We ran MACE-MPA-0 (machine-learned potential) on the C14 YOs2 (10-10) surface in No. 194 (4.5 Å thick layer) and found that its surface formation energy is 1.90 J/m².